Calculated properties

α-GeSe, cadmium incorporated on the germanium sublattice, 1 in 16; GGA-PBEsol (remark: doubtful: it includes the strain energy of another functional's geometry); ΔE_sub: -0.05 eV
Ra2CdBi2 [C2/c], Zn substituting for Cd, 1 in 6; r2SCAN+SOC (remark: doubtful: it includes the strain energy of another functional's geometry); ΔE_sub: 0.18 eV
Al2CO [I-42d], nitrogen incorporated on the oxygen sublattice, 1 in 8; GGA-PBEsol; ΔE_sub: 3.80 eV
In3Ga3S2Te4 [Cm], selenium incorporated on the sulfur sublattice (site 1 of 2), 1 in 6; rVV10; ΔE_sub: 0.20 eV
TaNb2Mo5 [I4/mmm], Zr substituting for Nb, 1 in 8; r2SCAN meta-GGA; ΔE_sub: 0.52 eV
NbIrZn [P-62m], Ga substituting for Zn, 1 in 9; vdW-DF3-opt1 (remark: doubtful: it includes the strain energy of another functional's geometry); ΔE_sub: -0.62 eV
CdHg3ZnS5 [Cm], gallium incorporated on the mercury sublattice (site 3 of 3), 1 in 9; DFT-LDA (remark: doubtful: it includes the strain energy of another functional's geometry); ΔE_sub: -0.74 eV
TaVMo6 [P4/mmm], scandium incorporated on the tantalum sublattice, 1 in 4; GGA-PBEsol; ΔE_sub: 0.90 eV